Simulation summary

Crystal; Method; Energy relative to the starting structure [eV]
Ru: the Ru(0001) surface with 1 B and 2 C added, structure 125d9e; PBEsol; -1.24
Si: silicon with 3 B added and 2 Si removed, in charge state −1, structure c62508; PBEsol; -0.24
SiO2: α-quartz with 1 C, 2 O and 1 H added, and 1 Si removed, in charge state +1, structure bed52e; PBEsol; -1.01
C: diamond with 4 H added, in charge state −1, structure e4af05; PBEsol; -1.14
In2O3: In2O3 with 2 Ga, 1 O and 1 Si added, and 3 In removed, in charge state −1, structure c06f13; PBEsol; -0.03
HfO2: monoclinic HfO2 with 1 Ti added, and 1 Hf and 1 O removed, structure d146bf; PBEsol; -0.15
Ge: germanium with 2 C added and 3 Ge removed, structure 9bc8b5; r2SCAN; -0.44
InSe: monolayer InSe with 1 F and 2 O added, structure eb7f5a; PBEsol; -0.07
SiC: 4H-SiC with 3 Cl and 1 Si added, in charge state +2, structure 4fd6a9; PBEsol; -5.51
CdTe: CdTe with 1 In and 1 P added, and 1 Cd and 2 Te removed, in charge state −2, structure f2f9c9; PBEsol; -0.34
Cu: the Cu(111) surface with 2 C and 3 O added, structure 795037; r2SCAN; -0.97
MoS2: monolayer MoS2 with 2 C and 2 H added, and 2 S removed, structure 7c1d44; PBEsol; -0.40
GaN: the GaN(10−10) surface with 2 N and 4 H added, structure 0ce133; PBEsol; 0.51
Al2O3: α-Al2O3 with 4 N added and 2 O removed, in charge state −2, structure 3777f7; PBEsol; -0.23
ZrO2: monoclinic ZrO2 with 1 C, 1 N and 1 H added, and 1 O removed, structure cbaa3e; PBEsol; -1.71
TiN: the TiN(001) surface with 1 Cl and 2 O added, and 1 N removed, structure 1024c0; PBEsol; -0.26
MgO: MgO with 1 B, 1 O and 2 H added, and 2 Mg removed, in charge state −1, structure e1a1c7; r2SCAN; -0.97
InP: the InP(110) surface with 2 O and 4 H added, and 1 P removed, structure 0a2e3a; PBEsol; -2.10
AlN: AlN with 1 C, 1 Si and 2 H added, and 1 Al and 1 N removed, structure 2fac40; PBEsol; -0.66
MoSe2: monolayer MoSe2 with 1 C, 1 O and 1 H added, and 1 Se removed, structure f17c6b; PBEsol; 0.16